Task: estimate the r2SCAN with HSE06 band edges result for gold/silicon (111).
Answer: Schottky barrier Φn 0.80 eV and Schottky barrier Φp 0.32 eV
In experiments on Au on Si, the Schottky barrier for electrons is 0.8 eV (thick diode, I-V) and the Schottky barrier for holes is 0.34 eV (p-type).

Task: estimate the r2SCAN+rVV10 with HSE06 band edges result for zirconium digermanide (001) [Cmcm]/arsenic telluride (001) [C2/m] (remark: this method failed a lab check: a barrier's change between two metals on one substrate).
Answer: Schottky barrier Φn 0.33 eV and Schottky barrier Φp 0.34 eV